Simulation summary

DFT (r2SCAN) run on Sc5O2 (C2/c), (22-1)-oriented surface finished: surface energy = 1.20 J/m2
r2SCAN+rVV10 run on Cu2BeSiTe4 (I-4), (110)-oriented surface (remark: may be polar) finished: surface energy = 0.59 J/m2
r2SCAN+rVV10 run on Li2ZrO3 (C2/c), (13-3)-oriented surface finished: surface energy = 1.10 J/m2
DFT (r2SCAN) run on ScInTe3 (R3m), (11-20)-oriented surface finished: surface energy = 0.45 J/m2
DFT (r2SCAN) run on kesterite Cu2ZnSnS4, (101)-oriented surface finished: surface energy = 0.51 J/m2
r2SCAN+rVV10 run on NbAs (I41md), (001)-oriented surface finished: surface energy = 2.39 J/m2
DFT (PBEsol) run on Ta5N6 (P63/mcm), (0001)-oriented surface finished: surface energy = 2.52 J/m2
r2SCAN+rVV10 run on V2AlN (P63/mmc), (10-10)-oriented surface finished: surface energy = 2.15 J/m2
DFT (PBEsol) run on Sr3CuZr4(AsO4)8 (P1), (101)-oriented surface (remark: may be polar) finished: surface energy = 0.52 J/m2
DFT (r2SCAN) run on Mg3IrO6 (R-3), (21-31)-oriented surface (remark: may be polar) finished: surface energy = 1.39 J/m2
r2SCAN+rVV10 run on CaZn2P2 (P-3m1), (0001)-oriented surface finished: surface energy = 0.73 J/m2
r2SCAN+rVV10 run on Ag2InBS4 (I-4), (110)-oriented surface finished: surface energy = 0.53 J/m2
DFT (r2SCAN) run on hexagonal TaSi2, (11-20)-oriented surface finished: surface energy = 2.28 J/m2
DFT (r2SCAN) run on Nb2MnFe3 (P63/mmc), (20-23)-oriented surface finished: surface energy = 2.74 J/m2
r2SCAN+rVV10 run on Cu2SiTe3 (Cc), (001) surface (remark: may be polar) finished: surface energy = 0.52 J/m2
DFT (r2SCAN) run on Pd4AlGe3 (Cm), (100)-oriented surface finished: surface energy = 0.93 J/m2